r2SCAN+U gives CrIn3F6 (space group No. 31) a shear modulus of elasticity of 9 GPa and a Young's modulus E of 23 GPa.
DFT (r2SCAN) predicts that ScLiO2 (space group No. 141) has an E_form of -3.26 eV/atom.